First-principles data

With GW (G0W0@PBE), we obtain for Al2InP2Sb (#119) a theoretical minimum direct band gap of 1.632 eV. Calculations on cubic rhenium trioxide (#221) (external pressure of 20 GPa) with SCAN (remark: doubtful) yield a N(E) within ~0.2 eV of E_F of 0.194 states/eV per atom. With PET-OMAD-S (machine-learned potential), we obtain for cubic titanium carbide (external pressure of 12 GPa) a bulk modulus K of 255 GPa. Experiment gives TiC (cubic, Fm-3m) at ambient pressure a bulk modulus of 242 GPa (polycrystal, 293 K). Calculations on AsB2Sb (#160) (external pressure of 2 GPa) with PET-OMat-S (machine-learned potential) yield a volume of 16 Å3/atom.